Calculated properties

Task: estimate the r²SCAN+rVV10 result for Rb₂SrBe₂H₈ [R3̄m, rhombohedral].
Answer: mean atoms-in-molecules (AIM) charge on Rb 0.79 e, mean atoms-in-molecules (AIM) charge on Sr 1.59 e, mean atoms-in-molecules (AIM) charge on Be 1.62 e and mean atoms-in-molecules (AIM) charge on H -0.80 e

Q: What does r²SCAN+rVV10 give for In₃Sn₃Se₈ [R3̄m, rhombohedral]?
A: The mean atoms-in-molecules (AIM) charge on In is 1.16 e, the mean atoms-in-molecules (AIM) charge on Sn is 1.04 e and the mean atoms-in-molecules (AIM) charge on Se is -0.83 e.

Task: estimate the r2SCAN result for Mg₄NiBi [Immm, orthorhombic].
Answer: mean atoms-in-molecules (AIM) charge on Mg 1.40 e, mean atoms-in-molecules (AIM) charge on Ni -3.13 e and mean atoms-in-molecules (AIM) charge on Bi -2.46 e

Q: What does r2SCAN give for La₂Pt₄ZnAl₃ [P4̄m2, tetragonal]?
A: The mean atoms-in-molecules (AIM) charge on La is 1.65 e, the mean atoms-in-molecules (AIM) charge on Pt is -2.25 e, the mean atoms-in-molecules (AIM) charge on Zn is 0.29 e and the mean atoms-in-molecules (AIM) charge on Al is 1.81 e.

Q: What does r2SCAN give for CuZnGa3 [P-1]?
A: The mean atoms-in-molecules (AIM) charge on Cu is -0.14 e, the mean atoms-in-molecules (AIM) charge on Zn is 0.05 e and the mean atoms-in-molecules (AIM) charge on Ga is 0.03 e.

Q: What does r2SCAN give for CaAuZnGa2 [Imm2]?
A: The mean atoms-in-molecules (AIM) charge on Ca is 1.44 e, the mean atoms-in-molecules (AIM) charge on Au is -1.26 e, the mean atoms-in-molecules (AIM) charge on Zn is 0.11 e and the mean atoms-in-molecules (AIM) charge on Ga is -0.15 e.

Task: estimate the r2SCAN result for AgIn₂Ga₅ [P2₁/m, monoclinic].
Answer: mean atoms-in-molecules (AIM) charge on Ag -0.36 e, mean atoms-in-molecules (AIM) charge on In 0.36 e and mean atoms-in-molecules (AIM) charge on Ga -0.07 e

Task: estimate the r2SCAN result for NiNb₃Se₆ [P6₃22, hexagonal].
Answer: mean atoms-in-molecules (AIM) charge on Ni 0.64 e, mean atoms-in-molecules (AIM) charge on Nb 1.42 e and mean atoms-in-molecules (AIM) charge on Se -0.82 e